First-principles data

crystal; space group; case; theory; remark; result
Ta (elemental tantalum); #229; unsupported nanowire of diameter 0.46 nm with its axis along [100], made, 3 atoms per repeat, 300 K, current along the wire; r2SCAN; "not checked against measurements; magnetic here, unlike the bulk, perhaps spuriously; functionals differ widely on its moments; another spin state competes"; "ballistic conductance G_b with E_F shifted by -0.2 eV 2.56 G₀; ballistic conductance G_b with E_F shifted by -0.1 eV 2.35 G₀; ballistic conductance G_b with E_F shifted by +0.1 eV 1.67 G₀; ballistic conductance G_b with E_F shifted by +0.2 eV 1.51 G₀"
Al₃Sc (scandium trialuminide); #221; unsupported nanowire of diameter 0.92 nm with its axis along [100], made, 16 atoms per repeat, as Al12Sc4, 300 K, current along the wire; RPBE on rescaled r2SCAN geometries; "not checked against measurements; very sensitive to the Fermi level"; "ballistic conductance G_b with E_F shifted by -0.2 eV 4.20 G₀; ballistic conductance G_b with E_F shifted by -0.1 eV 5.67 G₀; ballistic conductance G_b with E_F shifted by +0.1 eV 3.82 G₀; ballistic conductance G_b with E_F shifted by +0.2 eV 5.52 G₀"
TiSi₂ (titanium disilicide); #70; unsupported nanowire of diameter 0.56 nm with its axis along [001], made, with a the shortest axis and c the longest, 15 atoms per repeat, as Ti5Si10, 300 K, current along the wire; r2SCAN; "not checked against measurements; partly reconstructed from the ideal cut; magnetic here, unlike the bulk, perhaps spuriously"; "ballistic conductance G_b with E_F shifted by -0.2 eV 0.510 G₀; ballistic conductance G_b with E_F shifted by -0.1 eV 0.317 G₀; ballistic conductance G_b with E_F shifted by +0.1 eV 0.243 G₀; ballistic conductance G_b with E_F shifted by +0.2 eV 0.347 G₀"
CoSi (cobalt monosilicide); #198; unsupported nanowire of diameter 0.42 nm with its axis along [110], made, 8 atoms per repeat, as Co4Si4, 300 K, current along the wire; RPBE on rescaled r2SCAN geometries; "not checked against measurements; partly reconstructed from the ideal cut; gapped, so only thermal carriers conduct and the value is very unsure; another spin state competes"; "ballistic conductance 0.103 G₀; Sharvin conductance per unit cross section G_Sh/A 0.0567 ×10¹⁵ S/m²; ballistic conductance per area normalized to the bulk value 0.751; electrical conductivity normalized to the bulk value for the same constant relaxation time 0.334"
NbAs; I41md; free-standing 0.96 nm diameter [110] nanowire, 20 atoms per repeat, as Nb10As10, 300 K, current along the wire; PBEsol on rescaled r2SCAN geometries; "not checked against measurements; partly reconstructed from the ideal cut"; "ballistic conductance 3.50 G₀; Sharvin conductance per unit cross section G_Sh/A 0.381 ×10¹⁵ S/m²; ballistic conductance per area normalized to the bulk value 6.20; electrical conductivity normalized to the bulk value for the same constant relaxation time 4.36"
WC (tungsten monocarbide); #187; unsupported nanowire of diameter 0.85 nm with its axis along [21̄1̄0], made, 16 atoms per repeat, as W8C8, 300 K, current along the wire; RPBE on rescaled r2SCAN geometries; "not checked against measurements; functionals differ widely on its moments; its moments gain little, and may vanish with more k-points"; "ballistic conductance G_b with E_F shifted by -0.2 eV 5.21 G₀; ballistic conductance G_b with E_F shifted by -0.1 eV 6.20 G₀; ballistic conductance G_b with E_F shifted by +0.1 eV 5.69 G₀; ballistic conductance G_b with E_F shifted by +0.2 eV 6.93 G₀"
IrAl; #221; unsupported nanowire of diameter 1.56 nm with its axis along [111], made, 74 atoms per repeat, as Al37Ir37, 300 K, current along the wire; PBEsol + non-self-consistent spin-orbit coupling on rescaled r2SCAN geometries; "not checked against measurements; the k-mesh may miscount a channel"; "ballistic conductance 6.29 G₀; Sharvin conductance per unit cross section G_Sh/A 0.255 ×10¹⁵ S/m²; ballistic conductance per area normalized to the bulk value 0.822; electrical conductivity normalized to the bulk value for the same constant relaxation time 0.197"
Cu (copper); #225; unsupported nanowire of diameter 1.99 nm with its axis along [110], made, 69 atoms per repeat, 300 K, current along the wire; PBEsol on rescaled r2SCAN geometries; "not checked against measurements; the k-mesh may miscount a channel"; "ballistic conductance G_b with E_F shifted by -0.2 eV 44.6 G₀; ballistic conductance G_b with E_F shifted by -0.1 eV 45.5 G₀; ballistic conductance G_b with E_F shifted by +0.1 eV 46.2 G₀; ballistic conductance G_b with E_F shifted by +0.2 eV 46.5 G₀"
RuAl (ruthenium monoaluminide); #221; unsupported nanowire of diameter 0.82 nm with its axis along [100], made, 12 atoms per repeat, as Al6Ru6, 300 K, current along the wire; PBEsol on rescaled r2SCAN geometries; "not checked against measurements; functionals differ widely on its moments"; "ballistic conductance G_b with E_F shifted by -0.2 eV 9.71 G₀; ballistic conductance G_b with E_F shifted by -0.1 eV 8.55 G₀; ballistic conductance G_b with E_F shifted by +0.1 eV 8.86 G₀; ballistic conductance G_b with E_F shifted by +0.2 eV 8.05 G₀"
CoAl (cobalt monoaluminide); #221; unsupported nanowire of diameter 0.66 nm with its axis along [110], made, 12 atoms per repeat, as Al6Co6, 300 K, current along the wire; PBEsol; not checked against measurements; "ballistic conductance 3.33 G₀; Sharvin conductance per unit cross section G_Sh/A 0.763 ×10¹⁵ S/m²; ballistic conductance per area normalized to the bulk value 1.75; electrical conductivity normalized to the bulk value for the same constant relaxation time 1.04; relative contribution of the majority spin channel to the total ballistic conductance 57 %"
PtAl; #198; unsupported nanowire of diameter 0.55 nm with its axis along [100], made, 8 atoms per repeat, as Al4Pt4, 300 K, current along the wire; PBEsol + non-self-consistent spin-orbit coupling on rescaled r2SCAN geometries; "not checked against measurements; partly reconstructed from the ideal cut"; "ballistic conductance G_b with E_F shifted by -0.2 eV 2.24 G₀; ballistic conductance G_b with E_F shifted by -0.1 eV 3.57 G₀; ballistic conductance G_b with E_F shifted by +0.1 eV 3.25 G₀; ballistic conductance G_b with E_F shifted by +0.2 eV 3.89 G₀"
Ru (elemental ruthenium); #194; unsupported nanowire of diameter 0.8 nm with its axis along [0001], made, 16 atoms per repeat, 300 K, current along the wire; r2SCAN; "not checked against measurements; magnetic here, unlike the bulk, perhaps spuriously"; "ballistic conductance G_b with E_F shifted by -0.2 eV 5.55 G₀; ballistic conductance G_b with E_F shifted by -0.1 eV 5.01 G₀; ballistic conductance G_b with E_F shifted by +0.1 eV 2.60 G₀; ballistic conductance G_b with E_F shifted by +0.2 eV 4.57 G₀"
RhAl (rhodium aluminide); #221; unsupported nanowire of diameter 0.58 nm with its axis along [100], made, 6 atoms per repeat, as Al3Rh3, 300 K, current along the wire; PBEsol + non-self-consistent spin-orbit coupling on rescaled r2SCAN geometries; not checked against measurements; "ballistic conductance 3.30 G₀; Sharvin conductance per unit cross section G_Sh/A 0.966 ×10¹⁵ S/m²; ballistic conductance per area normalized to the bulk value 2.02; electrical conductivity normalized to the bulk value for the same constant relaxation time 1.42"
NiAl (nickel monoaluminide); #221; unsupported nanowire of diameter 0.86 nm with its axis along [110], made, 20 atoms per repeat, as Al10Ni10, 300 K, current along the wire; PBEsol on rescaled r2SCAN geometries; not checked against measurements; "ballistic conductance G_b with E_F shifted by -0.2 eV 3.49 G₀; ballistic conductance G_b with E_F shifted by -0.1 eV 5.21 G₀; ballistic conductance G_b with E_F shifted by +0.1 eV 5.92 G₀; ballistic conductance G_b with E_F shifted by +0.2 eV 7.63 G₀"
MoSi₂ (moly disilicide); #139; unsupported nanowire of diameter 0.47 nm with its axis along [110], made, 6 atoms per repeat, as Mo2Si4, 300 K, current along the wire; r2SCAN; "not checked against measurements; partly reconstructed from the ideal cut; magnetic here, unlike the bulk, perhaps spuriously; functionals differ widely on its moments; its moments gain little, and may vanish with more k-points; very sensitive to the Fermi level"; "ballistic conductance 0.796 G₀; Sharvin conductance per unit cross section G_Sh/A 0.348 ×10¹⁵ S/m²; ballistic conductance per area normalized to the bulk value 3.09; electrical conductivity normalized to the bulk value for the same constant relaxation time 1.67; proportion of the ballistic conductance G_bal in the spin channel with the higher transmission 50 %"
Os; P63/mmc; free-standing 2.12 nm diameter [2-1-10] nanowire, 69 atoms per repeat, 300 K, current along the wire; r2SCAN; "not checked against measurements; the k-mesh may miscount a channel"; "ballistic conductance 55.1 G₀; Sharvin conductance per unit cross section G_Sh/A 1.21 ×10¹⁵ S/m²; ballistic conductance per area normalized to the bulk value 1.03; electrical conductivity normalized to the bulk value for the same constant relaxation time 0.751"
IrSi; Pnma; free-standing 0.62 nm diameter [100] nanowire, 12 atoms per repeat, as Ir6Si6, 300 K, current along the wire; RPBE on rescaled r2SCAN geometries; "not checked against measurements; functionals differ widely on its moments"; "ballistic conductance G_b with E_F shifted by -0.2 eV 2.58 G₀; ballistic conductance G_b with E_F shifted by -0.1 eV 3.22 G₀; ballistic conductance G_b with E_F shifted by +0.1 eV 2.26 G₀; ballistic conductance G_b with E_F shifted by +0.2 eV 1.94 G₀"
Au (gold); #225; unsupported nanowire of diameter 1.32 nm with its axis along [100], made, 32 atoms per repeat, 300 K, current along the wire; r2SCAN; not checked against measurements; "ballistic conductance G_b with E_F shifted by -0.2 eV 9.51 G₀; ballistic conductance G_b with E_F shifted by -0.1 eV 10.4 G₀; ballistic conductance G_b with E_F shifted by +0.1 eV 14.4 G₀; ballistic conductance G_b with E_F shifted by +0.2 eV 12.8 G₀"
TaAs (tantalum monoarsenide); #109; unsupported nanowire of diameter 0.6 nm with its axis along [110], made, 8 atoms per repeat, as Ta4As4, 300 K, current along the wire; PBEsol on rescaled r2SCAN geometries; "not checked against measurements; partly reconstructed from the ideal cut"; "ballistic conductance 3.00 G₀; Sharvin conductance per unit cross section G_Sh/A 0.824 ×10¹⁵ S/m²; ballistic conductance per area normalized to the bulk value 18.8; electrical conductivity normalized to the bulk value for the same constant relaxation time 30.5"
MoP (molybdenum monophosphide); #187; unsupported nanowire of diameter 0.81 nm with its axis along [101̄0], made, 20 atoms per repeat, as Mo10P10, 300 K, current along the wire; PBEsol + non-self-consistent spin-orbit coupling on rescaled r2SCAN geometries; "not checked against measurements; partly reconstructed from the ideal cut; gapped, so only thermal carriers conduct and the value is very unsure"; "ballistic conductance 0.534 G₀; Sharvin conductance per unit cross section G_Sh/A 0.0816 ×10¹⁵ S/m²; ballistic conductance per area normalized to the bulk value 0.132; electrical conductivity normalized to the bulk value for the same constant relaxation time 0.0221"
WSi₂ (tungsten silicide); #139; unsupported nanowire of diameter 1.65 nm with its axis along [100], made, 51 atoms per repeat, as W17Si34, 300 K, current along the wire; PBEsol on rescaled r2SCAN geometries; "not checked against measurements; functionals differ widely on its moments; the k-mesh may miscount a channel"; "ballistic conductance 9.37 G₀; Sharvin conductance per unit cross section G_Sh/A 0.342 ×10¹⁵ S/m²; ballistic conductance per area normalized to the bulk value 2.52; electrical conductivity normalized to the bulk value for the same constant relaxation time 0.749"
RuSi; Pm-3m; free-standing 0.47 nm diameter [100] nanowire, 4 atoms per repeat, as Ru2Si2, 300 K, current along the wire; RPBE on rescaled r2SCAN geometries; not checked against measurements; "ballistic conductance 3.36 G₀; Sharvin conductance per unit cross section G_Sh/A 1.50 ×10¹⁵ S/m²; ballistic conductance per area normalized to the bulk value 3.38; electrical conductivity normalized to the bulk value for the same constant relaxation time 1.34"
Pt (platinum); #225; unsupported nanowire of diameter 0.98 nm with its axis along [110], made, 14 atoms per repeat, 300 K, current along the wire; PBEsol + non-self-consistent spin-orbit coupling; not checked against measurements; "ballistic conductance 12.9 G₀; Sharvin conductance per unit cross section G_Sh/A 1.32 ×10¹⁵ S/m²; ballistic conductance per area normalized to the bulk value 0.749; electrical conductivity normalized to the bulk value for the same constant relaxation time 0.519"
Al₃Ti (titanium trialuminide); #139; unsupported nanowire of diameter 0.79 nm with its axis along [100], made, D022 structure, 12 atoms per repeat, as Al9Ti3, 300 K, current along the wire; r2SCAN; "not checked against measurements; magnetic here, unlike the bulk, perhaps spuriously"; "ballistic conductance 1.57 G₀; Sharvin conductance per unit cross section G_Sh/A 0.248 ×10¹⁵ S/m²; ballistic conductance per area normalized to the bulk value 0.450; electrical conductivity normalized to the bulk value for the same constant relaxation time 0.285; relative contribution of the majority spin channel to the total ballistic conductance 32 %"
TaP (tantalum monophosphide); #109; unsupported nanowire of diameter 0.49 nm with its axis along [100], made, 4 atoms per repeat, as Ta2P2, 300 K, current along the wire; PBEsol + non-self-consistent spin-orbit coupling on rescaled r2SCAN geometries; "not checked against measurements; gapped, so only thermal carriers conduct and the value is very unsure"; "ballistic conductance 0.649 G₀; Sharvin conductance per unit cross section G_Sh/A 0.269 ×10¹⁵ S/m²; ballistic conductance per area normalized to the bulk value 7.51; electrical conductivity normalized to the bulk value for the same constant relaxation time 3.14"
RhSi (rhodium monosilicide); #198; unsupported nanowire of diameter 0.45 nm with its axis along [111], made, 10 atoms per repeat, as Rh5Si5, 300 K, current along the wire; r2SCAN; "not checked against measurements; partly reconstructed from the ideal cut; very sensitive to the Fermi level"; "ballistic conductance G_b with E_F shifted by -0.2 eV 0.184 G₀; ballistic conductance G_b with E_F shifted by -0.1 eV 1.42 G₀; ballistic conductance G_b with E_F shifted by +0.1 eV 1.74 G₀; ballistic conductance G_b with E_F shifted by +0.2 eV 2.01 G₀"
Al; Fm-3m; free-standing 0.46 nm diameter [110] nanowire, 3 atoms per repeat, 300 K, current along the wire; r2SCAN; not checked against measurements; "ballistic conductance G_b with E_F shifted by -0.2 eV 4.91 G₀; ballistic conductance G_b with E_F shifted by -0.1 eV 4.74 G₀; ballistic conductance G_b with E_F shifted by +0.1 eV 4.07 G₀; ballistic conductance G_b with E_F shifted by +0.2 eV 3.29 G₀"
NbP (niobium monophosphide); #109; unsupported nanowire of diameter 0.66 nm with its axis along [110], made, 10 atoms per repeat, as Nb5P5, 300 K, current along the wire; PBEsol on rescaled r2SCAN geometries; "not checked against measurements; partly reconstructed from the ideal cut"; "ballistic conductance G_b with E_F shifted by -0.2 eV 3.99 G₀; ballistic conductance G_b with E_F shifted by -0.1 eV 3.90 G₀; ballistic conductance G_b with E_F shifted by +0.1 eV 2.96 G₀; ballistic conductance G_b with E_F shifted by +0.2 eV 1.68 G₀"
Ag (metallic silver); #225; unsupported nanowire of diameter 1.31 nm with its axis along [100], made, 32 atoms per repeat, 300 K, current along the wire; r2SCAN; not checked against measurements; "ballistic conductance 13.7 G₀; Sharvin conductance per unit cross section G_Sh/A 0.786 ×10¹⁵ S/m²; ballistic conductance per area normalized to the bulk value 0.918; electrical conductivity normalized to the bulk value for the same constant relaxation time 0.665"
W (wolfram); #229; unsupported nanowire of diameter 1.01 nm with its axis along [100], made, 16 atoms per repeat, 300 K, current along the wire; PBEsol on rescaled r2SCAN geometries; not checked against measurements; "ballistic conductance 15.4 G₀; Sharvin conductance per unit cross section G_Sh/A 1.49 ×10¹⁵ S/m²; ballistic conductance per area normalized to the bulk value 1.51; electrical conductivity normalized to the bulk value for the same constant relaxation time 1.01"
ZrN; Fm-3m; free-standing 0.63 nm diameter [100] nanowire, 12 atoms per repeat, as Zr6N6, 300 K, current along the wire; PBEsol on rescaled r2SCAN geometries; not checked against measurements; "ballistic conductance G_b with E_F shifted by -0.2 eV 3.11 G₀; ballistic conductance G_b with E_F shifted by -0.1 eV 3.81 G₀; ballistic conductance G_b with E_F shifted by +0.1 eV 4.05 G₀; ballistic conductance G_b with E_F shifted by +0.2 eV 4.77 G₀"
Ru2Si; Pnma; free-standing 0.45 nm diameter [001] nanowire, 9 atoms per repeat, as Ru6Si3, 300 K, current along the wire; r2SCAN; "not checked against measurements; partly reconstructed from the ideal cut; magnetic here, unlike the bulk, perhaps spuriously; gapped, so only thermal carriers conduct and the value is very unsure; a lower magnetic state may have been missed"; "ballistic conductance 0.0827 G₀; Sharvin conductance per unit cross section G_Sh/A 0.0405 ×10¹⁵ S/m²; ballistic conductance per area normalized to the bulk value 0.0747; electrical conductivity normalized to the bulk value for the same constant relaxation time 0.0407"